Task: estimate the r2SCAN result for an oxygen self-interstitial (O_i) in alpha-quartz silicon dioxide (defect charge of 0) (remark: such values missed their lab check).
Answer: initial-state ΔBE(O 1s) vs. defect-free crystal (single atom at r = 0.0 Å from defect center) 1.37 eV, initial-state ΔBE(O 1s) vs. defect-free crystal (single atom at r = 1.5 Å from defect center) 1.42 eV, initial-state ΔBE(O 1s) vs. defect-free crystal (single atom at r = 2.5 Å from defect center) 0.01 eV, ΔEB(O 1s) relative to the perfect crystal (initial state, mean of 2 atoms 2.7 Å from the defect centre) 0.09 eV, initial-state chemical shift of the oxygen 1s binding energy, referenced to the perfect host, for the atom with the 3rd highest value among 3 distinct kinds located 3.0 Å from the centre of the defect -0.09 eV and initial-state O 1s core-level binding energy shift relative to the pristine crystal for an atom 3.0 Å from the defect center (2nd highest value among 3 inequivalent site types at that distance) 0.10 eV

Q: What does r2SCAN give for the complex formed by a tin dopant on a hafnium site and a tin dopant on a hafnium site (Sn_Hf–Sn_Hf) in monoclinic hafnium dioxide (P21/c) (defect charge of 0) (remark: such values missed their lab check)?
A: The initial-state O 1s core-level binding-energy shift relative to the perfect crystal (single atom 3.2 Å from the defect center, lower value of the 2 inequivalent sites at that distance) is -0.27 eV, the O 1s BE shift vs. defect-free bulk in the initial-state approximation (single atom 3.2 Å from the defect centre, higher-valued of 2 environments at this distance) is 0.01 eV, the initial-state ΔBE(O 1s) vs. defect-free crystal (single atom at r = 3.7 Å from defect center) is 0.21 eV and the initial-state ΔBE(O 1s) vs. defect-free crystal (single atom at r = 3.8 Å from defect center) is 0.11 eV.

Task: estimate the r2SCAN result for a cadmium dopant on a zirconium site (Cd_Zr) in monoclinic zirconium oxide (defect charge of -2) (remark: such values missed their lab check).
Answer: initial-state O 1s core-level binding-energy shift relative to the perfect crystal (single atom 2.2 Å from the defect center, lower value of the 2 inequivalent sites at that distance) -0.75 eV, O 1s BE shift vs. defect-free bulk in the initial-state approximation (single atom 2.2 Å from the defect centre, higher-valued of 2 environments at this distance) -0.67 eV, initial-state ΔBE(O 1s) vs. defect-free crystal (single atom at r = 2.3 Å from defect center) -0.59 eV, O 1s BE(defective) − BE(pristine), initial state only, 3-atom mean for the lower-valued of 2 kinds of site at 2.4 Å from the defect centre -0.72 eV, O 1s BE shift vs. defect-free bulk in the initial-state approximation (single atom 2.4 Å from the defect centre, higher-valued of 2 environments at this distance) -0.52 eV and initial-state ΔBE(O 1s) vs. defect-free crystal (single atom at r = 3.6 Å from defect center) -0.36 eV

Task: estimate the r2SCAN result for the complex formed by a carbon dopant on an oxygen site and a nitrogen dopant on an oxygen site (C_O–N_O) in monoclinic gallia (net charge +3, at the O lattice position having 3 Ga atoms 1.84 to 1.94 Å away) (remark: such values missed their lab check).
Answer: initial-state O 1s core-level binding-energy shift relative to the perfect crystal (single atom 4.2 Å from the defect center, lower value of the 2 inequivalent sites at that distance) 1.11 eV and O 1s BE shift vs. defect-free bulk in the initial-state approximation (single atom 4.2 Å from the defect centre, higher-valued of 2 environments at this distance) 1.56 eV

Q: What does r2SCAN give for the complex formed by a chlorine dopant on an oxygen site and an oxygen vacancy defect (Cl_O–Vac_O) in sapphire (aluminium oxide) (defect charge of +1) (remark: such values missed their lab check)?
A: The initial-state ΔBE(O 1s) vs. defect-free crystal (single atom at r = 2.2 Å from defect center) is 0.44 eV, the initial-state ΔBE(O 1s) vs. defect-free crystal (single atom at r = 2.3 Å from defect center) is 0.65 eV, the initial-state ΔBE(O 1s) vs. defect-free crystal (single atom at r = 2.4 Å from defect center) is 0.59 eV, the initial-state ΔBE(O 1s) vs. defect-free crystal (single atom at r = 3.0 Å from defect center) is 0.70 eV, the initial-state ΔBE(O 1s) vs. defect-free crystal (single atom at r = 3.1 Å from defect center) is -0.28 eV and the initial-state ΔBE(O 1s) vs. defect-free crystal (single atom at r = 3.4 Å from defect center) is 0.64 eV.

Q: What does r2SCAN give for the complex formed by a tin dopant on an indium site and a zinc-on-gallium antisite defect (Sn_In–Zn_Ga) in indium gallium zinc oxide (P2/m) (row-ordered Ga/Zn, charge state 0, at the In site coordinated by 6 O (2.17–2.23 Å)) (remark: such values missed their lab check)?
A: The initial-state ΔBE(O 1s) vs. defect-free crystal (single atom at r = 1.0 Å from defect center) is 0.12 eV, the initial-state ΔBE(O 1s) vs. defect-free crystal (single atom at r = 2.2 Å from defect center) is -0.44 eV, the ΔEB(O 1s) relative to the perfect crystal (initial state, mean of 2 atoms 2.5 Å from the defect centre) is 0.41 eV, the ΔEB(O 1s) relative to the perfect crystal (initial state, mean of 2 atoms 3.0 Å from the defect centre) is 0.38 eV, the ΔEB(O 1s) relative to the perfect crystal (initial state, mean of 2 atoms 3.1 Å from the defect centre) is -0.46 eV and the initial-state ΔBE(O 1s) vs. defect-free crystal (single atom at r = 3.8 Å from defect center) is 0.40 eV.

Q: What does r2SCAN give for the complex formed by a magnesium dopant on a hafnium site and a nitrogen dopant on an oxygen site (Mg_Hf–N_O) in ordered Hf0.5Zr0.5O2 (Pc) (ferroelectric orthorhombic phase with alternating (001) planes of Hf and Zr, q = -1, at the O site neighboring 2 Hf at 2.04–2.14 Å and 1 Zr at 2.17 Å) (remark: such values missed their lab check)?
A: The O 1s BE shift vs. defect-free bulk in the initial-state approximation (single atom 3.1 Å from the defect centre, higher-valued of 2 environments at this distance) is -0.28 eV, the initial-state ΔBE(O 1s) vs. defect-free crystal (single atom at r = 3.4 Å from defect center) is -0.25 eV, the initial-state ΔBE(O 1s) vs. defect-free crystal (single atom at r = 3.7 Å from defect center) is 0.07 eV and the initial-state ΔBE(O 1s) vs. defect-free crystal (single atom at r = 4.0 Å from defect center) is -0.29 eV.